Within PET-OMat-S (machine-learned potential), TiCr2TeS5 in Cm (remark: doubtful: it includes the strain energy of another functional's geometry) is found to have an energy of mixing from TiCr2Te6 and TiCr2S6 in the C2/m structure of -38.05 meV/atom.